Computed values

When F incorporated on the O sublattice complexed with Sc incorporated on the Zr sublattice in monoclinic zirconia (P21/c, monoclinic) (charge +1, spin 1/2, on the O site with 3 Zr at a mean 2.09 Å, about C1 symmetry, nucleus: Zr with 7 O at 2.04 to 2.26 Å, 2.26 Å from the atom with the most spin) is calculated with r²SCAN on HSE06 geometries, the quadrupolar coupling constant of ⁹¹Zr is -35.6 MHz and the Voronoi spin population of the atom is -0.014 electrons. We ran r²SCAN ΔSCF on r²SCAN+rVV10 geometries on a surface Ga atom (bonded to 5 O; 1.7 Å below the adsorbate-free surface's top heavy atom) beside reacted SiHMe3 (split into C3H9Si (on O) and H (on Ga)) on bare (010) β-Ga2O3 (0.73 nm⁻² coverage) (remark: its lab check passed, but had no case like this; the surface is metastable, as it has a lower form; its calibration, in a metal, may not carry over; other products may be lower) and found that its BE(Ga 2p3/2) relative to E_vac of the surface prior to adsorption (single-line experimental calibration) is 1123.16 eV. We ran PBEsol on the band of the symmetric Mo-O stretch of O bonded to Mo and Si (mixed with the Si-O stretch of O bonded to Mo and Si; one mode per cell) at the reacting site after the step O-H* + O-MoO2Cl* → (O)2MoO2* + HCl (earlier: MoO2Cl2 binds at O-H and loses Cl as HCl) on Si(100)-(2×1), with one OH and one H on each dimer, and every OH on the same side of the row (1.2 nm² cell) (remark: not checked against measurements; the product may have lower forms; rough, from few k-points) and found that its IR intensity per cell summed over both in-plane directions is 32 km/mol. We ran harmonic transition-state theory on RPBE//rev-vdW-DF2 on the reaction Ti(CH3)Cp2* → TiCp2* + CH3* on Si-terminated TiSi(210) (axes b < c < a) (remark: the surface itself rearranges; only an estimate, as no saddle converged) and found that its log10 k_fwd (s⁻¹) at 200 °C is 0.5, its log10 k_fwd (s⁻¹) at 300 °C is 2.7, its log10 k_fwd (s⁻¹) at 400 °C is 4.2 and its 300 °C reverse rate constant per site at unit coverages, log10(k/s⁻¹) is 6.0.